First-principles data

Crystal & Space group & Case & Functional & Remark & Result & experimental value \\
\hline
WScC$_2$ & P6$_3$/m & - & DFT-r2SCAN & - & volume per atom 11.1 Å3/atom & - \\
LaPbSe & P4/nmm & - & DFT-r2SCAN & - & theoretical density 7.90 g/cc; cohesive energy (E$_{coh}$) 4.57 eV per atom; N(E$_F$) 0.512 per eV per atom & - \\
SrB$_2$S$_4$ & I422 & temperature: 300 & Boltzmann equation in r²SCAN & - & average lattice thermal conductivity at 300 K from the Boltzmann transport equation with r2SCAN 9.76 W m⁻¹ K⁻¹ & - \\
Tl$_2$SiSe$_3$ & P$\bar{1}$ & - & r²SCAN+rVV10 & - & computed Kane energy parameter of the lowest vertical band-to-band transition 0.17 eV; computed absorption onset relative to the band gap 0.36 eV & - \\
NaZnP & P-6m2 & - & DFT-r2SCAN & - & net magnetic moment μ 0.00 μ_B/atom & - \\
HfZnF$_6$ & R$\bar{3}$ & - & DFT-r2SCAN & - & net magnetic moment μ 0.00 μ_B/atom & - \\
PbAg$_2$MgBa$_4$ & I4/mmm & - & DFT-r2SCAN & - & net magnetic moment μ 0.00 μ_B/atom & - \\
FeLa$_3$N$_4$ & Pmmm & - & DFT-r2SCAN & - & max. atomic moment 2.33 Bohr magnetons; magnetic polarization J 0.00 T; unsigned degree of spin polarisation at E$_F$ 0.0 %; magnetic energy difference ΔE = E$_{other}$ − E$_{FM}$ (lowest-energy other order) -161 meV per magnetic atom & - \\
magnesium indium selenide (MgIn$_2$Se$_4$) & P$\bar{4}$2m & - & DFT-r2SCAN & - & volume per atom 28.7 Å3/atom & - \\
ScHfTi2N4 & R3m & - & DFT-r2SCAN & - & photon-energy span of the hyperbolic band 0.00 eV; C* 18; CIELAB lightness 63; CIE a* 14; b* 12; smallest eigenvalue of the plasma frequency tensor 3.65 eV & - \\
ZrTi2S6 & C2/m & - & DFT-HSE06 & - & computed smallest direct band-gap energy E$_g$,dir 1.08 eV & - \\
vanadium(V) oxide (V$_2$O$_5$) & P4/n & - & r²SCAN+U+rVV10 & - & theoretical density 3.58 g/cc; energy relative to the most stable decomposition products -57 meV per atom & V2O5 (orthorhombic, Pmmn): density = 3.35 g/cm³ (theoretical density) \\
chalcopyrite magnesium germanium arsenide & - & - & DFT-r2SCAN & - & conduction-band effective mass 0.12 m0 & - \\
RuAcSi & P4/nmm & - & DFT-r2SCAN & the magnetic order is undecided & max. atomic moment 0.02 Bohr magnetons; magnetic polarization J 0.02 T; unsigned degree of spin polarisation at E$_F$ 4 % & - \\
trisodium hexahydroaluminate (Na$_3$AlH$_6$) & P2$_1$/c & - & DFT-HSE06 & - & computed smallest direct band-gap energy E$_g$,dir 4.06 eV & - \\
Cd$_2$GeSe$_4$ & I$\bar{4}$2m & - & r²SCAN+rVV10 & - & computed bandgap energy 1.80 eV & - \\
NaCuHfS3 & Cmcm & - & r²SCAN+rVV10 with independent particles and HSE06's gap, where absorption reaches 1 per μm & by direct transitions alone, 0.09 eV above the indirect gap & photon energy at which the absorption coefficient reaches 1 μm⁻¹ 1.63 eV & - \\
Pd$_2$LaAs$_2$ & I4/mmm & - & DFT-r2SCAN & - & volume per atom 19.6 Å3/atom & - \\
TaCdSbO$_6$ & P312 & - & DFT-r2SCAN & - & conduction-band effective mass 0.42 m0 & - \\
Cs3Pt2Ge2Br & Pmmn & - & r²SCAN+rVV10 & - & net magnetic moment μ 0.00 μ_B/atom & - \\
BaRaI$_2$F$_2$ & P4mm & - & DFT-r2SCAN & - & net magnetic moment μ 0.00 μ_B/atom & - \\
AlGaSe$_2$ & P$\bar{3}$m1 & - & DFT-HSE06 & - & computed smallest direct band-gap energy E$_g$,dir 2.09 eV & - \\
Bi$_2$CaLi$_4$ & R$\bar{3}$m & temperature: 600 & scattering in proportion to the density of states in r²SCAN with spin-orbit coupling & - & undoped Seebeck coefficient at 600 K (scattering rate proportional to the DOS) 284 μV K⁻¹ & - \\
ZrSiI & P4/nmm & - & r²SCAN+rVV10, from the optical spectrum & - & Drude plasma frequency 3.20 eV & - \\